Calculations on a defect pair of an O vacancy and a Hf vacancy (VO–VHf) in monoclinic hafnium oxide (on the O site with 3 Hf neighbours at a mean 2.08 Å, net spin 1 μB at charge -1 and 0 μB at charge -2) with HISS (remark: one charge is never the lowest (negative U); the host also self-traps holes; such barriers missed their lab check, and real ones can be far lower) yield an E<sub>b</sub> (Marcus), hole capture, q = -2 of 0.02 eV.